Ba2Cd3Sb4 (space group No. 21) by r2SCAN meta-GGA → formation energy -0.6 eV/atom